PET-MAD-S 1.6 (machine-learned potential) run on AlB2-type B₂Y, biaxial ε∥ = -1%, (0001) plane finished: lowest zone-center optical phonon frequency (negative if imaginary) = 321.5 cm-1
PBEsol run on AlB₂InP₄ (Amm2) finished: lowest zone-center optical phonon frequency (negative if imaginary) = 57.01 cm-1
PBE run on CrTaO4 (I41md), spins alternating (001) planes (remark: doubtful: it includes the strain energy of another functional's geometry) finished: ΔE vs. ferromagnetic start = 17.92 meV per Cr atom
r2SCAN+rVV10 run on MoN (I4/mmm) (remark: doubtful: it includes the strain energy of another functional's geometry) finished: total energy with respect to the NiAs structure type = 247.7 meV/atom
PBE run on C₃Nb₃Y (P-6m2), biaxial ε∥ = +3%, (0001) plane finished: density of states N(E) averaged over approximately EF ± 0.2 eV = 1.097 states/eV per atom, strain-induced change in total energy = 11.16 meV/atom, mean in-plane stress (negative in compression) = 1.716 GPa
PET-MAD-S 1.6 (machine-learned potential) run on PbCdS2 (R-3m) finished: lowest zone-center optical phonon frequency (negative if imaginary) = 60.00 cm-1
r2SCAN run on InN₂Sc (P3m1) (remark: doubtful: it includes the strain energy of another functional's geometry) finished: formation energy = -0.99 eV per atom
PBE run on GeO₄Si (C2), under uniaxial strain of +0.75% in the [100] direction finished: theoretical bandgap = 4.34 eV
MACE-MPA-0 (machine-learned potential) run on O₄TiV (Pnc2) finished: lowest zone-center optical phonon frequency (negative if imaginary) = -145.2 cm-1
GFN1-xTB (tight binding) run on AsGa₂InP₂ (Imm2), under uniaxial strain of -1.2% in the [100] direction finished: strain-induced change in total energy = 0.963 meV/atom, σ_uniaxial (tensile > 0) = -1.096 GPa
LDA run on HfS₃SeTa (P3m1), under uniaxial strain of -1.5% in the [1-100] direction finished: density of states N(E) averaged over approximately EF ± 0.2 eV = 0.364 states/eV per atom
PBE run on α-CsCl (Pm-3m), +1.5% biaxial strain in the (111) plane finished: static dielectric constant = 11.1 [measured: unstrained CsCl (Pm-3m): static permittivity 7.2 (table mostly at 300 K)]